- CaZnPH in R-3m: HSE12 theoretical bandgap 1.71 eV
- Sr3Y2MoO9 in P-3m1, on the lattice of Ba3Y2MoO9: evGW0@r2SCAN theoretical bandgap 3.82 eV